Formula	Case	Method	Remark	Apparent activation energy relative to the separated reactants [eV]	ΔE‡ (from the adsorbed state) [eV]	ΔE‡ shift of the TS level by the inhibitor (inhibited − uninhibited, best site on each) [eV]
bare Ru(0001) slab	reaction Hf(NEtMe)4 → Hf(NEtMe)3* + NEtMe* (Hf(NEtMe)4 = tetrakis(ethylmethylamido)hafnium) at a full inhibitor layer of pyridine (bound by pyridine → pyridine*; 2.5 per nm²), 1.57 nm² cell	r²SCAN+rVV10	not checked against measurements; an unconfirmed saddle; the inhibitors move aside, over an unknown barrier	0.29	0.60	3.38